Computed values

CuCr2Se4 (space group Fd-3m) | r2SCAN+rVV10 | magnetic moment per atom: 0.7 μB per atom [experimental value: saturation moment per atom = 0.706 μB (normal spinel)]
rubidium cobalt chloride (Rb₂CoCl₆) (space group No. 225) | r2SCAN+U (remark: the magnetic order is undecided) | magnetic moment per atom: 0.1 μB per atom
cesium nitrite (CsNO₂) (space group No. 152) | r²SCAN | magnetic moment per atom: 0.0 μB per atom
sodium aluminum chromium oxide (Na₂AlCrO₄) (space group No. 10) | r2SCAN+U | magnetic moment per atom: 0.0 μB per atom
Lu2Te3 (space group R-3c) | r2SCAN+rVV10 | magnetic moment per atom: 0.0 μB per atom
LaThS2 (space group R-3m) | r²SCAN | magnetic moment per atom: 0.0 μB per atom
Mn(OH)₄ (space group No. 7) | r2SCAN+rVV10 | magnetic moment per atom: 0.0 μB per atom
silver protactinium sulfide (AgPaS₃) (space group No. 63) | r²SCAN | magnetic moment per atom: 0.0 μB per atom